W monomer on a monolayer of Pd strained pseudomorphically to Ru(0001)
functional: transition-state theory on PBEsol with r2SCAN+rVV10's prefactor
remark: not checked against measurements; functionals disagree on its spin; the added element's arrangement is assumed
single-path hopping rate in the most favourable direction at 25 °C: 1.2e+08 s⁻¹
single-path hopping rate in the most favourable direction at 100 °C: 8.2e+08 s⁻¹
single-path hopping rate in the most favourable direction at 250 °C: 7.6e+09 s⁻¹
single-path hopping rate in the most favourable direction at 400 °C: 2.6e+10 s⁻¹